Q: What does r2SCAN give for Cu substituting for Mn in MnCo2Al (space group Fm-3m) (1 in 8)?
A: The substitution energy E_sub is 1.05 eV.

Task: estimate the HSE06 result for Ag on the Pd site in tetragonal FeCoPd₂P₂ (space group P4̄m2) (1-in-8 replacement).
Answer: substitution energy E_sub 1.24 eV

Q: What does PBEsol give for a neutral missing Rh atom (5-fold site) in tetragonal YRh₂As₂ (space group P4/nmm) (supercell size: 30 atoms)?
A: The density of states N(E) averaged over approximately EF ± 0.4 eV is 0.525 states/eV per atom.

Task: estimate the r2SCAN result for neutral antisite P on the Ru sublattice in tetragonal SrRu₂SiP (space group I4mm) (25-atom supercell, referenced to the pure elements).
Answer: defect formation enthalpy ΔHf 2.65 eV

Q: What does PET-MAD-S 1.6 (machine-learned potential) give for Mg2Cd3STe4 (space group R3m)?
A: The G_VRH is 13.25 GPa, the Young's modulus (Voigt–Reuss–Hill average) is 35.82 GPa, the elastic tensor component C11 is 61.06 GPa, the elastic tensor component C12 is 30.19 GPa, the elastic tensor component C13 is 27.14 GPa and the elastic tensor component C33 is 71.12 GPa.

Task: estimate the LDA result for tetragonal CoNi₂Cu (space group P4/mmm).
Answer: density of states N(E) averaged over approximately EF ± 0.2 eV 0.825 states/eV per atom, ⟨vF⟩ 3.343 10⁵ m/s, spin polarisation near the Fermi level -55.48 % and maximum site-projected spin moment 1.558 μ_B

Q: What does SevenNet-0 (machine-learned potential) give for a neutral In vacancy (4-fold site) in CdZnIn4O8 (space group R3m) (28-atom cell, from the pure elements)?
A: The defect formation enthalpy ΔHf is 7.04 eV.

Q: What does HISS give for monoclinic Sc₄Mn₄SiGe₃ (space group Pm) (remark: not the ground state)?
A: The density of states N(E) averaged over approximately EF ± 0.4 eV is 0.333 states/eV per atom, the spin polarisation near the Fermi level is -64.69 % and the maximum site-projected spin moment is 4.229 μ_B.

Q: What does HSE12s give for W2SeTe3 (space group Pmc21)?
A: The calculated minimum direct band gap is 1.216 eV.

Task: estimate the PET-MAD-S 1.6 (machine-learned potential) result for orthorhombic PdGa₃ (space group Cmcm).
Answer: lowest optical phonon frequency at Γ (imaginary shown as negative) 63.97 cm-1

Q: What does SevenNet-l3i5 (machine-learned potential) give for Cl on the S site (next to 4 Ba and 2 La) in rhombohedral Ba₅La₃S₈ (space group R3̄m) (1-in-16 replacement)?
A: The substitution energy E_sub is 0.73 eV.

Q: What does r²SCAN+rVV10 give for the (10-11) surface of RhPd4 (space group R-3m) (9.4 Å film)?
A: The density of states N(E) averaged over approximately EF ± 0.2 eV is 1.856 states/eV per atom.

Task: estimate the LDA result for a (100)-oriented surface of tetragonal Hf₃Al₂ (space group P4₂/mnm) (15.0 Å thick film).
Answer: density of states N(E) averaged over approximately EF ± 0.2 eV 1.110 states/eV per atom

Task: estimate the HSE06 result for Ca substituting for W in triclinic CuWO4 (space group P-1) (1 in 4) (remark: not the ground state).
Answer: substitution energy E_sub 7.40 eV

Q: What does PBEsol give for a (100)-oriented slab of Pt₄NiCu₅ (≈13-Å-thick layer with the outermost Cu substituted by Co, indices in the ordered crystal's lattice basis)?
A: The mean nearest-neighbor separation is 2.511 Å, the geometric thickness (center to center of the outermost atoms) is 11.46 Å and the shortest interatomic distance between a substituted site and the remainder of the film is 2.449 Å.

Q: What does PBEsol give for monoclinic ZnPb₂SnSe₂S₂ (space group P2₁/m)?
A: The formation energy is -0.48 eV atom⁻¹.